First-principles data

interface between LuSi and Ge(001) / r²SCAN with HSE06 band edges / electron barrier: 0.350 eV / hole barrier: 0.302 eV
CaBe₂As₂ (space group P-3m1) / r2SCAN / energy of formation: -0.8 eV/atom
Cmcm ZrSi2(010) on P-3m1 ZrSe2(0001) / r²SCAN+rVV10 / shortest distance across: 2.68 Å / interface dipole: -1.10 eV
YSi on BAs(001) / r2SCAN / interface energy: 0.181 J/m²
a-La₂Sn₂O₇/GaN stack / r²SCAN with hybrid band edges (remark: a learned potential made the glass) / hole barrier: 1.21 eV
I-4 Ti₃Ge(101) deposited on P-6m2 WC(11-20) / r²SCAN+rVV10 / work of separation: 4.95 J/m² / shortest distance across: 2.10 Å / contact potential: -1.03 eV
In₀.₆₈₇₅Al₀.₀₆₂₅Ga₀.₂₅As/In₀.₅Al₀.₂₅Ga₀.₂₅As₀.₃₁₂₅P₀.₆₈₇₅, strained to InP (001) / HSE06 + SOC / electron barrier from the first layer into the second: 0.574 eV / hole barrier from the first layer into the second: 0.398 eV / calculated first layer's gap: 0.578 eV / calculated second layer's gap: 1.55 eV
Fm-3m KBr(100) on Fd-3m Ge(100) / r²SCAN+rVV10 / work of separation: 0.281 J/m² / shortest distance across: 2.71 Å / interface dipole: -1.21 eV